{"formula": "TaIr", "sg": "Pmma", "case": "(001) slab, 14.4 Å slab", "xc": "r²SCAN+SOC", "electronic density of states near the Fermi level (within about 0.4 eV) [states/eV per atom]": 0.788}
{"formula": "SrMg5Y4", "sg": "P4/mmm", "case": "neutral Mg vacancy (site 3 of 3), 40-atom cell", "xc": "SCAN+rVV10", "electronic density of states near the Fermi level (within about 0.4 eV) [states/eV per atom]": 1.002}
{"formula": "ScIr2Ga4", "sg": "R-3m", "case": "neutral Ga vacancy (11-fold site), 49-atom cell", "xc": "BEEF-vdW", "electronic density of states near the Fermi level (within about 0.4 eV) [states/eV per atom]": 0.461}
{"formula": "ordered W₅Ge₀.₅Si₂.₅", "sg": "C2", "case": "substitutional copper on the silicon site (next to 2 Ge and 8 W), 1 of 10 replaced", "xc": "PBEsol", "electronic density of states near the Fermi level (within about 0.4 eV) [states/eV per atom]": 0.523}
{"formula": "EuRhSi₃", "sg": "I4mm", "case": "neutral missing europium atom, simulation box of 25 atoms", "xc": "PBEsol", "electronic density of states near the Fermi level (within about 0.4 eV) [states/eV per atom]": 1.177, "spin polarisation of the electronic states near the Fermi level [%]": 66.51, "total spin magnetic moment of the cell [μ_B]": 26.5, "largest single-site spin moment (m_max) [μ_B]": 6.599}
{"formula": "Ta₃Nb₂TiC₆", "sg": "P1̄", "case": "neutral titanium-on-tantalum antisite defect (site 2 of 2), simulation box of 24 atoms", "xc": "r2SCAN", "electronic density of states near the Fermi level (within about 0.4 eV) [states/eV per atom]": 0.326}
{"formula": "IrWO5", "sg": "Amm2", "case": "N substituting for O (next to 2 W), 2.86% N", "xc": "r²SCAN+D3(BJ)", "electronic density of states near the Fermi level (within about 0.4 eV) [states/eV per atom]": 0.239}
{"formula": "TiNbAlC", "sg": "P3̄m1", "case": "substitutional hafnium on the titanium site, dopant: Hf, 12.5%", "xc": "PBEsol", "electronic density of states near the Fermi level (within about 0.4 eV) [states/eV per atom]": 0.347}